Simulation summary

- non-crystalline InGaZnO4 formed by cooling at 270 kelvin per picosecond, O atom (bonded to 1 In, 1 Ga and 2 Zn; 2.76 Å from the defect) at an O vacancy (charge +2; the missing O was bonded to 1 In and 2 Ga; nearest metals Ga at 2.1 Å, In at 2.2 Å, Ga at 2.4 Å, Zn at 3.0 Å and Ga at 3.0 Å): HSE06 on r²SCAN geometries (remark: such values missed their lab check; a learned potential made the glass; includes a lasting rearrangement of the glass) quadrupole coupling C_Q of ¹⁷O -3.74 MHz